Formula  Space group  System  Method  Remark  Result
formation of [Ta(O2)(OH)4(H2O)]⁻ and H2O from [TaO(OH)4(H2O)]⁻ and H2O2 in aqueous media  -  ligand, in any protonation state: peroxide  ωB97M-V/C-PCM//B3LYP-D4 with no outer waters  not checked against measurements, and ωB97M-V/SMD's mean absolute error on binding constants is 8.1 log units  log10 of the equilibrium constant at 25 °C 5.9
α-Al2O3  -  oxygen monovacancy, charge -1, spin 1/2, about C1 symmetry, nucleus: O with 4 Al at 1.84 to 1.95 Å, 3.15 Å from the atom with the most spin  r²SCAN on HSE06 geometries  this charge is never the stable one  quadrupole coupling eQVzz/h of ¹⁷O 1.69 MHz; net spin on the atom (in its Voronoi cell) 0.023 electrons
AlCl3 on the bare p(2×2)-reconstructed Si(100) surface with buckled dimers  -  coverage 0.85 per nm², intact  r²SCAN+rVV10  -  shortest bond from adsorbate Al to surface Si 2.40 Å; shortest bond from adsorbate Cl to surface Si 2.32 Å; largest change in Al-Cl bond length on adsorption 0.270 Å
gaseous La(OH)  -  name: hydroxolanthanum  ωB97M-V//ωB97X-D3(BJ)  -  ground-state spin multiplicity 1
reaction of adsorbed Al(CH3CH(CH2)CH3) with adsorbed H to form adsorbed Al and adsorbed CH3CH(CH3)CH3 on the Al/Sc-terminated Al3Sc(111) surface  -  -  harmonic transition-state theory on optB88-vdW//rev-vdW-DF2  the same calculation in rev-vdW-DF2 missed its lab check on barriers  log10 of the forward rate constant in s⁻¹ (200 °C, per site at unit coverages) -8.6; log10 of the forward rate constant in s⁻¹ (300 °C, per site at unit coverages) -4.8; log10 of the forward rate constant in s⁻¹ (400 °C, per site at unit coverages) -2.2; log10 of the backward rate constant in s⁻¹ (300 °C, per site at unit coverages) -3.7
the gas-phase ligand exchange BCl3 + Al(N(CH3)2)3 → BCl2N(CH3)2 + Al(N(CH3)2)2Cl  -  -  transition-state theory with Eckart tunneling on ωB97M-V//ωB97X-D3(BJ)  not checked against measurements; in ωB97M-V at 300 °C it's limited by collisions, so only an upper bound; overstated, as the saddle lies below the reactants; the pair may be trapped as a complex  log10 of the reaction probability per collision (100 °C, high-pressure limit) 0.0; log10 of the reaction probability per collision (200 °C, high-pressure limit) 0.0; log10 of the reaction probability per collision (300 °C, high-pressure limit) 0.0; log10 of the reaction probability per collision (400 °C, high-pressure limit) 0.0
substitutional N on the O site in amorphous In-Ga-O (In:Ga = 1:2)  -  at an O site originally bonded to Ga at 1.86 Å, Ga at 1.87 Å, Ga at 2.06 Å  DFT-HSE06  a learned potential made the glass; not checked against measurements, and a related check on crystals missed; one site in one model  reaction energy of filling the O vacancy (negative if favourable) (from ½N2, charge 0 when empty and -1 when filled, Fermi level at the conduction band minimum) -0.15 eV; reaction energy of filling the O vacancy (negative if favourable) (from ½N2, charge +2 when empty and -1 when filled, Fermi level at the conduction band minimum) 0.17 eV
bare Cu(111) as against amorphous HfO2 with 6.7 × 10¹⁴ OH/cm²  -  initial uptake of tetrakis(tert-butoxo)hafnium after the inhibitor bis(dimethylamino)dimethylsilane (100 Pa; a layer with a one-molecule gap in each cell wherever it stays), precursor at 10 Pa  transition-state theory on rev-vdW-DF2//r²SCAN+rVV10 (no better than guessing on published processes)  this method missed its lab check on sticking probabilities; first steps on ideal surfaces, not a film's selectivity; one patch of a glass that a learned potential made; this approach missed its lab check on selectivity; uptake on HfO2 is rough  log10 of the uptake rate on Cu(111) over that on HfO2 (150 °C) -0.9
lone copper adatom at an A step on Cu(111) whose edge has indium in every second site  -  -  DFT-PBEsol  the same calculation in r2SCAN+rVV10 missed its lab check on barriers; the adatom is metastable, as it's lower once it enters or rearranges the surface; the added element's arrangement is assumed  hopping barrier on the upper terrace 0.058 eV; hopping barrier along the step's foot 0.324 eV; barrier for descending the step by a hop, from its upper edge 0.617 eV; Ehrlich-Schwoebel barrier by a hop (descent saddle less terrace saddle) 0.466 eV; barrier for descending the step by exchange, from its upper edge 0.185 eV; Ehrlich-Schwoebel barrier by exchange (descent saddle less terrace saddle) 0.035 eV
tetragonal (P42/nmc) ZrO2 with N on 3.12% of the anion sites and H on 3.12% of the anion sites  -  stress-free, Zr32O60N2H2 cell  DFT-HSE06  not checked against measurements  mean optical permittivity 4.90
elementary step COOH* + * → CO* + OH* on W(110)  -  -  optB88-vdW//rev-vdW-DF2  the same calculation in rev-vdW-DF2 missed its lab check  activation barrier from the adsorbed reactant 0.33 eV
Si substituting for Ni at the (110) twin boundary in MnP-type NiSi  -  one antisite atom per 0.68 nm²  RPBE  not checked against measurements  segregation energy from a substitutional site in bulk NiSi (negative if bound) (most stable site) -0.41 eV
Sc-doped layered hexagonal AlN (50% of cation sites, layers held flat)  -  stress-free, one quasi-random Al24Sc24N48 cell  DFT (LDA)  -  lattice constant a 3.472 Å; lattice constant c 4.285 Å
the gas-phase dissociative electron attachment e⁻ + PhCF3 → Ph⁻ + CF3  -  parent molecule: trifluoromethylbenzene  ωB97M-V//ωB97X-D3(BJ)  not checked against measurements  thermochemical threshold energy at 0 K 3.68 eV
ZrSi  #63  silicon interstitial  RPBE + defect scattering theory  not checked against measurements; may not be converged with the cell's size  residual resistivity in the dilute limit (averaged over directions) 29.2 μΩ cm per at.%
InGaZnO4  P2/m  vacancy of In next to interstitial H, Ga and Zn ordered in rows, charge -2, on the In site with 6 O at 2.15 to 2.21 Å, atom: O with 1 Zn at 1.89 Å and 2 In at 2.06 Å, 2.4 Å from the defect  DFT-r2SCAN  -  Bader charge of O (ground state) -1.26 e; change in the Bader charge of O (from the perfect crystal) 0.02 e